PBEsol ΔSCF on HSE06 geometries gives an O atom (bonded to 4 Al at 1.75 to 2.23 Å; 2.5 Å from the defect's centre; 3.3 Å into the amorphous Al2O3 from the interface) at interstitial O (charge -2; 1.8 Å into the amorphous Al2O3 from the interface) in a stack of amorphous Al2O3 on amorphous InGaZnO4 (remark: atoms' shifts narrowly missed their lab check; one small model of the interface; includes a wider rearrangement of the stack; atoms move off their sites) an O 1s BE shift (reference: mean peak position inside the amorphous Al2O3, defect absent) of -0.49 eV, an initial-state part of ΔEB(O 1s) w.r.t. the mean EB of interior sites in amorphous Al2O3 with the defect absent of -0.40 eV and an O 1s CLS, screening part (ref. mean line inside defect-free a-Al2O3) of -0.09 eV.
RPBE//rev-vdW-DF2 gives the reaction Mo(PhMe)2* → Mo(cyclo[C(CH2)CHCHCHCHCH])(PhMe)* + H* on Mo(110) precovered with 9.1 O per nm² (1.75 nm² cell) (remark: this method puts whole depositions too far uphill; includes a transfer of charge that depends on the cell, and is probably overstated) a surface reaction energy ΔE, each adsorbate in its own cell of 0.67 eV.
RPBE gives a perfect crystal of hcp Ru (pulled normal to (11-22) at 0 K with the lateral lattice held and no shear, in its smallest cell, which allows no slip) (remark: not checked against measurements) a theoretical tensile strength (peak normal stress) of 42.5 GPa.
HISS predicts that vacant O site in amorphous In–W–Zn oxide (In:W:Zn = 3:1:2) (Fermi level at the conduction band minimum, against ½O2) (remark: a learned potential made the glass; not checked against measurements; single trapped electrons weren't searched, and may be lower in hybrids) has a formation energy standard deviation among defect sites, charge +2 of 0.55 eV.
DFT (r2SCAN) gives an O atom (bonded to 2 Ga and 1 Zn; 3.04 Å from the defect) (the higher in coupling of 2 such) at an O vacancy with one H 2.9 Å away (charge -1; as H on metal; the missing O was bonded to 3 Ga; the metals nearest to the vacant site are Ga at 1.5 Å, Ga at 1.6 Å, Ga at 2.1 Å, Ga at 3.1 Å and Ga at 3.5 Å) in amorphous Ga-Zn-O with Ga:Zn = 5:1 (remark: such values missed their lab check; a learned potential made the glass; metals trap two of the electrons) an electric quadrupole coupling constant C_Q of the O-17 nucleus of 5.88 MHz and an EFG asymmetry parameter η of 0.56.
r2SCAN+rVV10 predicts that the band of the O-H stretch of hydrogen-bonded OH bonded to three Al (the lower in wavenumber of 2 such; one mode per cell) at the reacting site after the step O-H* + HfCl4 → O-HfCl3* + HCl on hydroxylated α-Al2O3(1-102), with 4.1 terminal OH and 4.1 bridging OH per nm² (1.2 nm² cell) (remark: the product may have lower forms) has an average length of the stretching bonds of 1.022 angstrom, a bond-parallel Cartesian force constant k∥ between the two bonded atoms of 26.0 eV/Å² and a H···O hydrogen-bond length of 1.61 angstrom.
detailed balance with unit sticking on RPBE//rev-vdW-DF2 predicts that AlH2Cp adsorbed on Al/Cu-terminated θ-CuAl2(101) (remark: the same calculation in rev-vdW-DF2 missed its lab check on binding energies) has a lg(k_des/s⁻¹) at T = 200 °C of 12.1, a lg(k_des/s⁻¹) at T = 300 °C of 13.0 and a lg(k_des/s⁻¹) at T = 400 °C of 13.6.
rev-vdW-DF2 gives H adsorbed at the Ni termination of δ-Ni2Si(100) (b < a < c axis convention) in the presence of 11.5 pre-adsorbed Si per nm² (1.05 nm² cell) (remark: this method missed its lab check on clean surfaces; the surface itself rearranges; the layer rearranges into a higher form than its reference, and a lower one may exist) a formation energy relative to H2(g) of -0.56 eV and a shift in adsorption energy vs. the clean surface (positive if weaker) of -0.29 eV.
ωB97X-D3(BJ) gives the pre-reactive complex for the protonolysis reaction Ta(OH)2F3 + H2O → Ta(OH)3F2 + HF in the gas phase (singlet) a distance between the H and F atoms that become bonded in the reaction of 2.44 angstrom and a Mayer bond order of the H–F bond formed in the reaction of 0.00.
optB88-vdW//rev-vdW-DF2 gives CHCHCCO on Rh(100) (remark: the same calculation in rev-vdW-DF2 missed its lab check) a ΔEf (vs. CH4(g), H2O(g), H2(g)) of 4.17 eV.
hybrid DFT (HSE06) gives S on O's site next to a vacancy of O in β-Ga2O3 (C2/m) (charge +1, spin 1/2, on the O site with 3 Ga at a mean 1.91 Å and the O site with 3 Ga at a mean 1.91 Å, about C1 symmetry, nucleus: Ga with 5 O at 1.90 to 2.02 Å, 3.54 Å from the atom with the most spin) (remark: this charge is never the stable one; the isotropic part lacks core polarization) a Fermi contact term for ⁶⁹Ga of 102 MHz and a Ga-69 dipolar hyperfine constant A_dip (A∥ = A_iso + 2A_dip) of 6.53 MHz.
rev-vdW-DF2 gives a 3-atom W cluster on Si(111), with one CH3 on each top Si atom (lowest form found, unreacted with the surface) (remark: the same calculation in r2SCAN+rVV10 missed its lab check; may include a change of the surface itself; the intact adatom is only metastable; rests on an intact structure that is metastable against reacting with the surface; the flat form isn't level) an Eb = [n E_adatom/slab − E_cluster/slab − (n − 1) E_slab]/n of 3.50 eV and a reaction energy for cluster(N) → cluster(N−1) + isolated adatom, all adsorbed of 5.34 eV.
rev-vdW-DF2 gives an ordered monolayer of the phosphonic acid C18H39O3P (R-PO(OH)2 → RPO3H* + H*, R = octadecyl, H* on a surface anion) on bare rutile TiO2(110) (remark: not checked against measurements; sensitive to the slab's thickness; a small difference, which magnifies errors; at one density or more, protons moved, so the layer isn't quite the equation's product) a ΔE per added molecule (2.61 → 3.49 molecules/nm², ΔE < 0 favorable) of -3.4 eV.
DFT (r2SCAN) gives Sn migration by the vacancy mechanism in RuTi (Pm-3m) (on Ru's site, paired with a vacancy of Ru) (remark: not checked against measurements; a structure wasn't relaxed in its final electronic state) a binding energy of the solute–vacancy pair (positive values mean binding) of 0.17 eV.
DFT (r2SCAN) predicts that an O atom (bonded to 1 In and 3 Zn; 3.96 Å from the defect) at interstitial H (charge +1; as a hydroxyl; nearest metals Ga at 2.4 Å, In at 2.5 Å, In at 2.5 Å, Zn at 2.7 Å and Ga at 2.9 Å) in amorphous In-Ga-Zn oxide (In:Ga:Zn = 1:3:2) (remark: not checked against measurements; a learned potential made the glass; without the cell's charged background, about 0.2 eV higher per unit of positive charge; with the core hole its sign may differ) has an O 1s binding energy shift in the initial-state approximation, relative to the O mean in the pristine film of 0.14 eV and an initial-state chemical shift of the O 1s XPS binding energy from the same atom's defect-free value of 0.50 eV.
DFT (r2SCAN) gives the 13 O atoms (those within 4 Å of the defect) at an O vacancy (charge 0; the missing O was bonded to 2 In and 2 Zn; nearest metals In at 1.5 Å, Zn at 1.9 Å, Zn at 2.4 Å, In at 2.5 Å and Zn at 2.9 Å) in amorphous In-Zn oxide (In:Zn = 1:2) (remark: not checked against measurements; a learned potential made the glass; includes a lasting rearrangement of the glass) an average initial-state O 1s core-level binding energy shift relative to the same atoms in the defect-free structure of 0.11 eV.
hybrid DFT (HSE06) gives Al on Zr's site next to La on Zr's site in HfZrO4 (Pc) (an ordered alloy, in its lowest form at each charge) (remark: not checked against measurements) a lowest principal value of the elastic dipole tensor for q = -2, EF = E_VBM (positive = expansive) of 2.5 eV, a middle of the three eigenvalues of the elastic dipole P, charge state q = -2, Fermi level pinned at the VBM, P > 0 for expansion of 13.1 eV and a largest principal elastic dipole component, q = -2, Fermi level referenced to and set at the VBM (positive sign for lattice dilation) of 23.5 eV.
LAK with a full core hole on r2SCAN geometries predicts that a hydroxyl's O at interstitial H (charge +1) in amorphous Ga-Zn-O with Ga:Zn = 1:2 (remark: such values missed their lab check; a learned potential made the glass; most sites include a lasting rearrangement of the glass) has an O K-edge absorption centroid shift relative to the same atom without the defect, averaged over 27 sites of 0.86 eV, a first-moment (centroid) shift ΔE of the O K-edge absorption versus the same atom in the defect-free host, lowest of 27 sites of 0.31 eV, a ΔE_centroid (O K-edge XAS, same atom with defect minus without, max over 27 sites) of 1.24 eV, a SD (1σ) of the shift in O K-edge XANES centroid energy over 27 sites of 0.24 eV, a shift of the intensity-weighted mean energy of the oxygen K-edge absorption from the same atom's defect-free value, averaged across the 7 sites where the absorber is bound to 1 Ga and 1 Zn of 0.91 eV and a shift of the intensity-weighted mean energy of the oxygen K-edge absorption from the same atom's defect-free value, averaged across the 6 sites where the absorber is bound to 1 Ga and 2 Zn of 0.88 eV.
DFT (r2SCAN) gives an O atom (bonded to 3 Ga at 1.84 to 2.02 Å) in amorphous In-Ga-O with In:Ga = 1:5 (defect-free, quenched sample 3) (remark: such values missed their lab check; a learned potential made the glass) an electric quadrupole coupling constant C_Q of the O-17 nucleus of 3.91 MHz and an EFG asymmetry parameter η of 0.70.
ωB97X-D3(BJ) predicts that the transition state of the gas-phase silylation Co(Me-amd)2 + Si2H6 → Co(Me-amd)(SiH3) + SiH3N(C(CH3)(NCH3))(CH3) (quartet path; Me-amd: N,N'-dimethylacetamidinate) has a magnitude of the imaginary wavenumber of 123 cm^-1, an additional inter-reactant Co–Si bond distance of 2.32 angstrom, a bond order (Mayer) of the additional Co···Si bonding interaction between the reactants of 0.47, an additional inter-reactant Co–H bond distance of 1.71 angstrom, a bond order (Mayer) of the additional Co···H bonding interaction between the reactants of 0.43 and a net charge of the first reactant fragment from Hirshfeld population analysis of 0.19 e.
rev-vdW-DF2 predicts that CH3OH* → CH3O* + H* on Ir(111) already carrying 7.8 × 10¹⁴ CO/cm² (1.03 nm² cell) (remark: the layer rearranges into a higher form than its reference, and a lower one may exist) has a transition-state O–H bond length for the bond being broken of 1.51 angstrom, a ν‡ (magnitude of the imaginary frequency, fixed slab) of 735 cm^-1, a q_ads(TS), net Bader charge of -0.19 e and a ZPVE correction to the forward barrier height of -0.20 eV.
TASK gives In_Si defect near the interface between amorphous SiO2 and the amorphous InGaZnO4 beneath it (2.1 Å into the amorphous SiO2 from interface 2, at a site bonded to 4 O) (remark: one site in one model; shallow levels aren't counted; includes a wider rearrangement of the stack) a lowest-formation-energy charge state with the Fermi level at the valence band edge of amorphous InGaZnO4 of 1 e and a q(EF = E_CBM), a-InGaZnO4 of -1 e.
LAK on r2SCAN geometries gives a Zn atom (bonded to 5 O; 3.12 Å from the defect) at an O vacancy holding one H (charge +1; as H on metal; the missing O was bonded to 4 In; nearest metals In at 2.1 Å, In at 2.2 Å, In at 2.4 Å, In at 2.7 Å and Zn at 3.0 Å) in amorphous InGaZnO_x (In/Ga/Zn molar ratio 2/1/3) (remark: such values missed their lab check; a learned potential made the glass) a ⁶⁷Zn quadrupole coupling C_Q (eQV_zz/h) of 9.2 MHz.
RPBE ΔSCF on r2SCAN+rVV10 geometries predicts that a surface Co atom (bonded to 9 Co, and to O of the adsorbate; 0.1 Å above the adsorbate-free surface's top heavy atom) beside reacted WOCl4 (split into Cl3OW (on Co) and Cl (on Co)) on bare Co(0001) slab (coverage 1.19 per nm²) (remark: its lab check passed, but had no case like this; its calibration, in a metal, may not carry over; other products may be lower; about the mean of a spin-split line) has a Co 2p3/2 core-level binding energy (CLBE, Fermi-level reference, aligned to one measured peak) of 778.19 eV.